Crystal; Symmetry; System; Method; Remark; Conduction-band effective mass [m_e]
ReMoVSe5Te; Cm; -; rev-vdW-DF2; -; 1.14
Mg2CoBr6; P-31m; ultrathin sheet, 1 layer; rev-vdW-DF2; -; 2.25
In6PAs5; R3; -; r²SCAN; doubtful: the gap is so narrow that the bands may be inverted; 0.02
ScBi2S4Cl; C2/m; -; r²SCAN+D3(BJ)-ATM; -; 0.80
Bi2PoSe2; R3m; -; TASK; -; 0.16
BaZnTiSe4; P4/nbm; -; BEEF-vdW; -; 1.24
SrCa2Te3; P-3m1; -; r²SCAN; -; 0.36
Li2MgZrSe4; P2/m; -; TASK; -; 0.48
Cs2GeF2Br3Cl; Fmm2; -; r²SCAN; -; 0.68
PbSn2S2Se; Cmc2_1; -; LAK; -; 0.35
MgLi2SiSTe3; Cm; -; HSE06; -; 0.38
beta-arsenic tritelluride; R-3m; ultrathin sheet, 3 layers; LDA; doubtful: the gap is so narrow that the bands may be inverted; 0.05
GeI2 (germanium diiodide); R-3m; -; LDA; -; 0.28
NaPSe3; C2/m; -; TASK; -; 1.36
InSiS3; -; ultrathin sheet; HSEsol; -; 0.27
RbAu2AsS4; I222; -; vdW-DF-C09; -; 0.58